Q: What does transition-state theory on HSE06-D3(BJ)//r2SCAN+rVV10 give for the etch step (*Si)SiI3 + H2O(g) → *SiH + SiI3(OH)(g) (H2O breaking the last Si-Si back bond) on slab of Si(111) whose top-layer atoms are each capped with one H (cell area 1.15 nm²) (remark: r2SCAN+rVV10 missed its lab check on barriers; a lower path may exist)?
A: The log10 of the rate of crossing the barrier in s⁻¹ (from the gas at 1 Torr, per free site, 25 °C) is -27.5, the log10 of the rate of crossing the barrier in s⁻¹ (from the gas at 1 Torr, per free site, 250 °C) is -14.7, the log10 of the rate of crossing the barrier in s⁻¹ (from the gas at 1 Torr, per free site, 600 °C) is -7.8, the log10 of the rate constant of crossing the barrier in s⁻¹ (from the adsorbed state, 25 °C) is -22.1 and the log10 of the rate constant of crossing the barrier in s⁻¹ (from the adsorbed state, 250 °C) is -8.2.

Task: estimate the transition-state theory on ωB97M-V//r2SCAN+rVV10 with a CCSD(T) cluster correction result for the reaction GeH4(g) → GeH3* + H* (dissociative adsorption; GeH3 goes to the Ge atom and H to the Si atom) at the two atoms of one dimer (bare Si and bare Ge) on 2×1-reconstructed Si(001), otherwise H-terminated (2.36 nm² supercell) (remark: r2SCAN+rVV10 missed its lab check on barriers).
Answer: log10 of the rate of crossing the barrier in s⁻¹ (from the gas at 1 Torr, per free site, 400 °C) 1.4, log10 of the rate of crossing the barrier in s⁻¹ (from the gas at 1 Torr, per free site, 600 °C) 1.8, log10 of the rate of crossing the barrier in s⁻¹ (from the gas at 1 Torr, per free site, 800 °C) 2.1, log10 of the rate of crossing the barrier in s⁻¹ (from the gas at 1 Torr, per free site, 1000 °C) 2.4, log10 of the rate constant of crossing the barrier in s⁻¹ (from the adsorbed state, 400 °C) 8.7 and log10 of the rate constant of crossing the barrier in s⁻¹ (from the adsorbed state, 600 °C) 9.5

Task: estimate the transition-state theory on ωB97M-V//r2SCAN+rVV10 result for the etch step (*CH2)2(*O)SiF + H(g) → (*CH2)(*O)SiF• + *CH3 (H• breaking the Si-C back bond, from the C side; CH2 in place of two of the site's O neighbours) on α-cristobalite SiO2(101) with 4.9 single silanols per nm² (1.63 nm² cell) (remark: r2SCAN+rVV10 missed its lab check on barriers; semilocal DFT tends to lower or remove radicals' barriers).
Answer: log10 of the rate of crossing the barrier in s⁻¹ (from the gas at 1 Torr, per free site, 25 °C) -20.4, log10 of the rate of crossing the barrier in s⁻¹ (from the gas at 1 Torr, per free site, 250 °C) -9.5 and log10 of the rate of crossing the barrier in s⁻¹ (from the gas at 1 Torr, per free site, 600 °C) -3.6

Task: estimate the transition-state theory on ωB97M-V//r2SCAN+rVV10 result for the reaction N2H4(g) → NH2* + NH2* (dissociative adsorption; NH2 goes to the Ga atom and NH2 to the N atom) at two top atoms that surface each other across a trough (bare Ga and bare N) on unpassivated clean GaN(101̄0) surface (1.32 nm² supercell) (remark: r2SCAN+rVV10 missed its lab check on barriers).
Answer: log10 of the rate of crossing the barrier in s⁻¹ (from the gas at 1 Torr, per free site, 700 °C) -2.3, log10 of the rate of crossing the barrier in s⁻¹ (from the gas at 1 Torr, per free site, 900 °C) -1.4, log10 of the rate of crossing the barrier in s⁻¹ (from the gas at 1 Torr, per free site, 1100 °C) -0.7, log10 of the rate constant of crossing the barrier in s⁻¹ (from the adsorbed state, 700 °C) -0.5, log10 of the rate constant of crossing the barrier in s⁻¹ (from the adsorbed state, 900 °C) 2.1 and log10 of the rate constant of crossing the barrier in s⁻¹ (from the adsorbed state, 1100 °C) 4.0

Q: What does transition-state theory on r2SCAN+rVV10 give for the etch step SF6(g) → 3 F (each on 1 Ru) + SF3 (near the surface, with no covalent bond to it), where the SF3 is held as a cation (SF6 breaking its S-F bond) on bare Ru(0001) (1.01 nm² cell) (remark: not checked against measurements)?
A: The log10 of the rate of crossing the barrier in s⁻¹ (from the gas at 1 Torr, per free site, 250 °C) is 4.4, the log10 of the rate of crossing the barrier in s⁻¹ (from the gas at 1 Torr, per free site, 600 °C) is 4.3, the log10 of the rate constant of crossing the barrier in s⁻¹ (from the adsorbed state, 25 °C) is 10.6 and the log10 of the rate constant of crossing the barrier in s⁻¹ (from the adsorbed state, 250 °C) is 11.7.

Task: estimate the transition-state theory on RPBE//r2SCAN+rVV10 result for the reaction SiH4(g) → SiH3* + H* (dissociative adsorption; SiH3 goes to the Ge atom and H to the Ga atom) at the two atoms of one dimer (bare Ge and bare Ga) on clean Ge(001)-2×1 (2.56 nm² cell) (remark: r2SCAN+rVV10 missed its lab check on barriers).
Answer: log10 of the rate of crossing the barrier in s⁻¹ (from the gas at 1 Torr, per free site, 300 °C) -5.0, log10 of the rate of crossing the barrier in s⁻¹ (from the gas at 1 Torr, per free site, 400 °C) -3.8 and log10 of the rate of crossing the barrier in s⁻¹ (from the gas at 1 Torr, per free site, 500 °C) -2.9

Q: What does transition-state theory on rev-vdW-DF2//r2SCAN+rVV10 give for the etch step NF3(g) → F (on 1 Si) + NF2 (on 1 Si) (NF3 breaking its N-F bond) on uncovered (010) face of NiSi in the Pnma axis convention where b is the smallest lattice constant (1.13 nm² supercell) (remark: not checked against measurements; the surface is metastable, as it has a lower form)?
A: The log10 of the rate of crossing the barrier in s⁻¹ (from the gas at 1 Torr, per free site, 250 °C) is 4.4 and the log10 of the rate of crossing the barrier in s⁻¹ (from the gas at 1 Torr, per free site, 600 °C) is 3.7.

Q: What does transition-state theory on rev-vdW-DF2//r2SCAN+rVV10 give for the etch step (*C)3Si(OH) + HF(g) → (*C)2SiF(OH) + *CH (HF breaking the Si-C back bond) on 4H-SiC(0001) with one OH bonded to every surface silicon atom (cell area 0.98 nm²) (remark: r2SCAN+rVV10 missed its lab check on barriers; on the hexagonally stacked one of this polytype's two terraces)?
A: The log10 of the rate of crossing the barrier in s⁻¹ (from the gas at 1 Torr, per free site, 25 °C) is -46.9, the log10 of the rate of crossing the barrier in s⁻¹ (from the gas at 1 Torr, per free site, 250 °C) is -25.8, the log10 of the rate of crossing the barrier in s⁻¹ (from the gas at 1 Torr, per free site, 600 °C) is -14.5, the log10 of the rate constant of crossing the barrier in s⁻¹ (from the adsorbed state, 25 °C) is -44.3, the log10 of the rate constant of crossing the barrier in s⁻¹ (from the adsorbed state, 250 °C) is -20.0 and the log10 of the rate constant of crossing the barrier in s⁻¹ (from the adsorbed state, 600 °C) is -7.0.

Task: estimate the transition-state theory on r2SCAN+rVV10 result for the ligand transfer F* + SOCl2 → Cl* + SOFCl, which hands Cl to a top Hf atom (originally bonded to 6 F) on HfF₄ (100) (1.52 nm² supercell) (remark: this method missed its lab check on barriers; a higher saddle may lie on the way; a lower path may exist; the products lie above the transition state).
Answer: log10 of the rate of crossing the barrier in s⁻¹ (from the gas at 1 Torr, per free site, 250 °C) -0.6, log10 of the rate of crossing the barrier in s⁻¹ (from the gas at 1 Torr, per free site, 350 °C) -0.4, log10 of the rate constant of crossing the barrier in s⁻¹ (from the adsorbed state, 150 °C) -1.4, log10 of the rate constant of crossing the barrier in s⁻¹ (from the adsorbed state, 250 °C) 1.4 and log10 of the rate constant of crossing the barrier in s⁻¹ (from the adsorbed state, 350 °C) 3.3

Q: What does transition-state theory on r2SCAN+rVV10 give for the reaction O-H* + WF6 → O-WF5* + HF (first ligand exchange) on germanium (100)-(2×1) surface passivated with one OH and one H per dimer, OH groups in a line on one side of the dimer row (1.28 nm² supercell) (remark: this method missed its lab check on barriers)?
A: The log10 of the rate of crossing the barrier in s⁻¹ (from the gas at 1 Torr, per free site, 100 °C) is 2.4, the log10 of the rate of crossing the barrier in s⁻¹ (from the gas at 1 Torr, per free site, 200 °C) is 2.0, the log10 of the rate of crossing the barrier in s⁻¹ (from the gas at 1 Torr, per free site, 300 °C) is 1.8, the log10 of the rate of crossing the barrier in s⁻¹ (from the gas at 1 Torr, per free site, 400 °C) is 1.7, the log10 of the rate constant of crossing the barrier in s⁻¹ (from the adsorbed state, 100 °C) is 3.7 and the log10 of the rate constant of crossing the barrier in s⁻¹ (from the adsorbed state, 200 °C) is 5.7.

Task: estimate the transition-state theory on RPBE//r2SCAN+rVV10 result for the ligand transfer F* + BBr3 → Br* + BFBr2, which hands Br to a top Zn atom (originally bonded to 4 F and 1 O) on (101̄0) surface of fluorinated wurtzite-type ZnO, 11.9 F atoms/nm² (1.34 nm² supercell) (remark: r2SCAN+rVV10 missed its lab check on barriers; a barrierless path may exist; a higher saddle may lie on the way; much of the barrier may be the way back from a partly reacted state; the barrier may be largely the molecule's release from another site; the surface is metastable, as it has a lower form).
Answer: log10 of the rate of crossing the barrier in s⁻¹ (from the gas at 1 Torr, per free site, 150 °C) -7.8, log10 of the rate of crossing the barrier in s⁻¹ (from the gas at 1 Torr, per free site, 250 °C) -6.1 and log10 of the rate of crossing the barrier in s⁻¹ (from the gas at 1 Torr, per free site, 350 °C) -4.9

Task: estimate the transition-state theory on HSE06-D3(BJ)//r2SCAN+rVV10 with a CCSD(T) cluster correction result for the etch step (*N)2(*NH)TiF + H2O(g) → (*N)2TiF(OH)···*NH2 (H2O adding across the Ti-N back bond (to *NH); Ti in place of the reacting Si atom) on (0001)-oriented β-Si₃N₄ covered by NH₂ and NH species at respective areal densities of 6.0 and 6.0 per nm² (cell area 1.50 nm²) (remark: r2SCAN+rVV10 missed its lab check on barriers).
Answer: log10 of the rate of crossing the barrier in s⁻¹ (from the gas at 1 Torr, per free site, 25 °C) -3.3, log10 of the rate of crossing the barrier in s⁻¹ (from the gas at 1 Torr, per free site, 250 °C) -1.2, log10 of the rate of crossing the barrier in s⁻¹ (from the gas at 1 Torr, per free site, 600 °C) 0.0, log10 of the rate constant of crossing the barrier in s⁻¹ (from the adsorbed state, 25 °C) -1.1, log10 of the rate constant of crossing the barrier in s⁻¹ (from the adsorbed state, 250 °C) 4.2 and log10 of the rate constant of crossing the barrier in s⁻¹ (from the adsorbed state, 600 °C) 7.0

Task: estimate the transition-state theory on HSE06-D3(BJ)//r2SCAN+rVV10 result for the reaction SiH3CH3(g) → SiH2CH3* + H* (dissociative adsorption; SiH2CH3 goes to the Ge atom and H to the Si atom) at the two atoms of one dimer (bare Si and bare Ge) on clean Si0.75Ge0.25(001)-2×1, strained to the lattice of Si (−1.0%) (2.36 nm² cell) (remark: r2SCAN+rVV10 missed its lab check on barriers; one random arrangement of the alloy).
Answer: log10 of the rate of crossing the barrier in s⁻¹ (from the gas at 1 Torr, per free site, 400 °C) 3.2, log10 of the rate of crossing the barrier in s⁻¹ (from the gas at 1 Torr, per free site, 600 °C) 3.0, log10 of the rate of crossing the barrier in s⁻¹ (from the gas at 1 Torr, per free site, 800 °C) 2.9, log10 of the rate of crossing the barrier in s⁻¹ (from the gas at 1 Torr, per free site, 1000 °C) 2.9, log10 of the rate constant of crossing the barrier in s⁻¹ (from the adsorbed state, 400 °C) 8.5 and log10 of the rate constant of crossing the barrier in s⁻¹ (from the adsorbed state, 600 °C) 9.4

Q: What does transition-state theory on HSE06-D3(BJ)//r2SCAN+rVV10 give for the etch step *AlF + *NH + HF(g) → *AlF-F + *NH-H (HF splitting its H-F bond over AlF and NH) on AlN(101̄0) surface with one terminal Al-F bond per top-layer Al and one terminal N-H bond per top-layer N (cell area 0.93 nm²) (remark: not checked against measurements)?
A: The log10 of the rate of crossing the barrier in s⁻¹ (from the gas at 1 Torr, per free site, 25 °C) is -20.1, the log10 of the rate of crossing the barrier in s⁻¹ (from the gas at 1 Torr, per free site, 250 °C) is -10.5, the log10 of the rate of crossing the barrier in s⁻¹ (from the gas at 1 Torr, per free site, 600 °C) is -5.4, the log10 of the rate constant of crossing the barrier in s⁻¹ (from the adsorbed state, 25 °C) is -17.7, the log10 of the rate constant of crossing the barrier in s⁻¹ (from the adsorbed state, 250 °C) is -5.1 and the log10 of the rate constant of crossing the barrier in s⁻¹ (from the adsorbed state, 600 °C) is 1.5.

Task: estimate the transition-state theory on RPBE//r2SCAN+rVV10 result for the reaction Ge2H6(g) → GeH3* + GeH3* (dissociative adsorption; GeH3 goes to the Si atom and GeH3 to the As atom) at the two atoms of one dimer (bare Si and bare As) on 2×1-reconstructed Si(001), otherwise H-terminated (2.36 nm² supercell) (remark: r2SCAN+rVV10 missed its lab check on barriers).
Answer: log10 of the rate of crossing the barrier in s⁻¹ (from the gas at 1 Torr, per free site, 400 °C) -4.8, log10 of the rate of crossing the barrier in s⁻¹ (from the gas at 1 Torr, per free site, 600 °C) -3.2, log10 of the rate of crossing the barrier in s⁻¹ (from the gas at 1 Torr, per free site, 800 °C) -2.1 and log10 of the rate of crossing the barrier in s⁻¹ (from the gas at 1 Torr, per free site, 1000 °C) -1.3

Q: What does transition-state theory on ωB97M-V//r2SCAN+rVV10 with a CCSD(T) cluster correction give for the reaction CH3(g) + H* → CH4(g) (abstraction by a radical) at a surface C atom on H-covered diamond(001)-2×1 (1.01 nm² supercell) (remark: r2SCAN+rVV10 missed its lab check on barriers)?
A: The log10 of the rate of crossing the barrier in s⁻¹ (from the gas at 1 Torr, per free site, 700 °C) is 1.2, the log10 of the rate of crossing the barrier in s⁻¹ (from the gas at 1 Torr, per free site, 900 °C) is 1.7 and the log10 of the rate of crossing the barrier in s⁻¹ (from the gas at 1 Torr, per free site, 1100 °C) is 2.1.